{"formula": "α-cristobalite SiO₂(101) at a hydroxyl coverage of 4.9 nm⁻² (one OH per silanol Si)", "case": "reaction O-Ge(OMe)3* + Se(SiMe3)2 → O-Ge(OMe)2(Se(SiMe3))* + SiMe3(OMe) (ligand swap with a co-reactant; following O-H* + Ge(OMe)4 → O-Ge(OMe)3* + MeOH; the grafted Ge is bonded to one O of the surface), 1.63 nm² surface cell", "xc": "r²SCAN+rVV10", "top of the slab's occupied states referenced to vacuum before the step [eV]": -7.39, "E_LUMO of the slab vs. vacuum (before the step) [eV]": -1.45, "μz(TS) − μz(initial surface) per cell with z pointing out of the surface [e Å]": 0.29}